NaCl-type molybdenum mononitride by PW91 (remark: doubtful: it includes the strain energy of another functional's geometry) => energy relative to the P63mc structure 387.9 meV/atom
carborundum (SiC) in P3m1 by Tersoff (force field) => energy relative to the P63mc structure 0.00 meV/atom